First-principles data

Task: estimate the PET-OMat-S (machine-learned potential) result for CrWNb2N4 (space group Amm2, #38) (-2% biaxial strain in the (001) plane).
Answer: energy relative to the unstrained structure 17.76 meV per atom and half-trace of the in-plane stress tensor (compression negative) -14.51 GPa

Task: estimate the revPBE+D3 result for α-CsCl (space group Pm-3m, #221) (+0.5% biaxial strain in the (111) plane).
Answer: energy relative to the unstrained structure 0.216 meV per atom and half-trace of the in-plane stress tensor (compression negative) 0.174 GPa

Task: estimate the PET-OMAD-S+D3(BJ) (machine-learned potential) result for InGa3Se2S2 (space group P3m1) (-1% uniaxial strain along [11-20]).
Answer: energy relative to the unstrained structure 0.626 meV per atom and uniaxial stress (+ tensile, − compressive) -0.880 GPa

Q: What does PET-OMAD-S (machine-learned potential) give for 4H-SiC (+3.6% biaxial strain in the (0001) plane)?
A: The energy relative to the unstrained structure is 44.55 meV per atom and the half-trace of the in-plane stress tensor (compression negative) is 17.81 GPa.

Task: estimate the PBE+D3(BJ) result for BiSb3Se6 (space group R3m, #160) (-4.5% biaxial strain in the (0001) plane, other dimensions held).
Answer: energy relative to the unstrained structure 44.24 meV per atom and half-trace of the in-plane stress tensor (compression negative) -6.412 GPa

Task: estimate the r²SCAN+rVV10 result for HgCdSe2 (space group P-4m2, #115) (-1.5% biaxial strain in the (001) plane).
Answer: energy relative to the unstrained structure 1.649 meV per atom and half-trace of the in-plane stress tensor (compression negative) -0.579 GPa

Task: estimate the PBEsol result for Al2Ga3InN6 (space group Cm, #8) (+3% biaxial strain in the (010) plane).
Answer: energy relative to the unstrained structure 23.18 meV per atom and half-trace of the in-plane stress tensor (compression negative) 10.50 GPa

Task: estimate the PET-OMat-S (machine-learned potential) result for Co6WTa (space group P4/mmm, #123) (-3.6% uniaxial strain along [110], other dimensions held).
Answer: energy relative to the unstrained structure 23.26 meV per atom and uniaxial stress (+ tensile, − compressive) -18.54 GPa